Task: estimate the r2SCAN+rVV10 result for the etch step (*Si)GeH3 → *SiH + GeH2(g) (GeH2 leaving) on Si(111) with every top Si atom bearing a single H (1.15 nm² cell).
Answer: length of the new Si-H bond in the product 1.50 Å